CTe2 [Pa-3]
functional: rev-vdW-DF2
remark: doubtful: two programs disagree under rev-vdW-DF2
orientationally averaged effective hole mass (harmonic average): 0.619 mₑ

GaBr2 [C2/m], pressurized to 3 GPa
functional: LAK
orientationally averaged effective hole mass (harmonic average): 0.835 mₑ
median optical excitation energy: 7.516 eV

keatite (SiO2), +1.5% [001] uniaxial strain, lateral dimensions fixed
functional: PBEsol
remark: doubtful
orientationally averaged effective hole mass (harmonic average): 2.877 mₑ

CaO2 [Pa-3]
functional: r2SCAN
orientationally averaged effective hole mass (harmonic average): 1.968 mₑ

Ta2ZnO6 [P42/mnm]
functional: vdW-DF2
orientationally averaged effective hole mass (harmonic average): 1.901 mₑ

C4H5ClN2O4 [P21/c], pressurized to 1.5 GPa
functional: r2SCAN+D3(BJ)
remark: doubtful
orientationally averaged effective hole mass (harmonic average): 7.362 mₑ

Na2CaSe2 [P-3m1], cell parameters taken from CaAg2Se2
functional: PBEsol
orientationally averaged effective hole mass (harmonic average): 1.057 mₑ

W2S3Se [Cm], -1.2% biaxial strain in the (100) plane
functional: r2SCAN+rVV10
orientationally averaged effective hole mass (harmonic average): 0.746 mₑ